Simulation summary

When orthorhombic Y3Ru2Zn3 intermetallic in Cmcm is calculated with r2SCAN meta-GGA, the hyperbolic bandwidth is 0.00 eV and the mean ε2 over 800–2500 nm (interband only, no Drude term) is 38.

When hexagonal Ca2Pt9Ga6 intermetallic in P6/mmm is calculated with r2SCAN meta-GGA, the hyperbolic bandwidth is 0.00 eV and the mean ε2 over 800–2500 nm (interband only, no Drude term) is 21.

When orthorhombic calcium rhodium germanide (Ca2Rh2Ge) in Fdd2 is calculated with r2SCAN meta-GGA, the hyperbolic bandwidth is 0.00 eV and the mean ε2 over 800–2500 nm (interband only, no Drude term) is 29.

We ran r2SCAN meta-GGA on rhombohedral calcium copper germanide (CaCu4Ge2) in R-3m and found that its hyperbolic bandwidth is 0.16 eV and its mean ε2 over 800–2500 nm (interband only, no Drude term) is 27.